AlN (P63mc), ordered alloy with Be on 1 of 8 Al sites, wurtzite structure, neutral Al7BeN8 cell of symmetry P3m1, in tension along [0001], other stresses relaxed by DFT-PBEsol (remark: not checked against measurements; earlier instabilities weren't tested) -> change in the ideal tensile strength from the pure host's -22.3 %
carbon (C) (Fd-3m), ordered alloy with Sn substituting for 1 of 16 C atoms, neutral C15Sn supercell, space group F-43m, uniaxial tension along [111], all other stress components relaxed by DFT-r2SCAN (remark: not checked against measurements; the pure host may fail in another way; earlier instabilities weren't tested) -> change in the ideal tensile strength from the pure host's -81.0 %